Computed values

compound	system	method	remark	gas-phase electronic contribution to ΔG‡ at 25 °C [kJ mol⁻¹]	continuum solvation contribution to the Gibbs energy of activation at 25 °C [kJ mol⁻¹]	contribution of the zero-point energy change to the free energy of activation at 25 °C [kJ mol⁻¹]	thermal enthalpy contribution to the Gibbs free energy of activation at 25 °C [kJ mol⁻¹]	−TΔS‡ at 25 °C [kJ mol⁻¹]
aqueous oxidation of the Si-H bond of Si(SiH3)(PH2)(OH)-H (a cluster model of silicon with phosphorus) by HO2⁻	3 further explicit waters, etchant at 1 mol/L, multistep oxidation	ωB97M-V/SMD//B3LYP-D4	this method missed its lab check; probably too high, as this functional overestimates saddles with a long O-O bond	54.1	6.7	-6.9	-1.4	6.3